Calculated properties

Calculations on a neutral missing Ba atom (v<sub>Ba</sub>) in Ba<sub>2</sub>AuInO<sub>4</sub> (No. 123) (32-atom simulation cell, with respect to the elemental phases) with r2SCAN+rVV10 yield a ΔE<sub>f</sub> of 7.91 eV.
With LDA, we obtain for a neutral In vacancy (next to 2 In and 10 Sn) in In3Sn5 (Pmmm) (32-atom cell, In-rich) (remark: doubtful) a ΔE<sub>f</sub> of 0.26 eV.